formula  space group  case  theory  result
MoS3Cl  C2  (001) facet  r2SCAN+D4  valence band maximum below the vacuum level 5.5 eV
La3SbAs2  P-3m1  (01-12) surface  r2SCAN+rVV10  surface formation energy 0.7 J/m2
Al3GaAs4 with a thickness of 1 µm and a doping concentration of 1 × 10¹⁵ cm⁻³  -  -  diode avalanche simulation with ionisation coefficients from HSE06-matched PBE bands and PBE phonons  breakdown voltage 42.9 V
Sr2LaCu4  R-3m  (0001) facet  DFT (PBE)  surface formation energy 0.3 J/m2
ThMgSb  I4/mmm  (001) facet  RPBE  DFT-RPBE energy of side-by-side CH4 dissociation products 0.79 eV
CeTh2O6  Immm  -  r2SCAN+rVV10  enthalpy of formation -4.1 eV per atom
Si: silicon with 2 P added and 3 Si removed, structure 647ce8  -  -  Ours   (PBEsol)  energy relative to the initial configuration 0.00 eV
ordered ThSn0.5Si1.5  Imm2  -  r2SCAN+rVV10  enthalpy of formation -0.5 eV per atom